Compound & Symmetry & Functional & Average volume per atom [Å3/atom] \\
\hline
NaCe2(PO4)3 & Cc & DFT-r2SCAN & 12.7 \\
La6MgSi2 & Immm & DFT-r2SCAN & 32.1 \\
LaAu5Al2 & Immm & DFT-r2SCAN & 20.0 \\
Hf3Ni3PdAs4 & Pm & DFT-r2SCAN & 16.4 \\
CaGaSb & Pnma & r2SCAN+rVV10 & 27.7 \\
Fr5IBr4 & Immm & r2SCAN+rVV10 & 51.9 \\
LiNiCoF6 & P42nm & r2SCAN+U & 10.6 \\
Ba2MgS2Cl2 & I4/mmm & r2SCAN+rVV10 & 27.4 \\
Li2Ba2PtO6 & R-3m & DFT-r2SCAN & 13.3 \\
ScZrAl2 & Amm2 & DFT-r2SCAN & 19.8 \\
SrZrN2 & I41/amd & DFT-r2SCAN & 14.8 \\
LiNi2TeO6 & R3 & r2SCAN+U & 10.2 \\